Calculated properties

Crystal, Symmetry, System, Functional, Defect formation enthalpy ΔH_f [eV]
In2VO4(AsO4), Pmma, "neutral oxygen vacancy (Vac_O), under oxygen-rich conditions", r²SCAN, 2.2
KMgBi, P6_3/mmc, "neutral magnesium vacancy (VMg), under magnesium-rich conditions", r²SCAN, 2.1